We ran r²SCAN on the basal 30° Shockley partial in GaN in No. 186 (Burgers vector 1/3⟨1-100⟩, line along ⟨11-20⟩, glide plane (0001), core structure: Ga core: glide set, with its core atoms paired along the line; N core: glide set, unreconstructed, dipole array with cores 15 Å apart) (remark: not checked against measurements; the cell has little or no gap, so it may not be converged) and found that its shortest Ga-N bond length at the N core is 1.86 Å and its longest Ga–N bond length in the N dislocation core is 2.01 Å.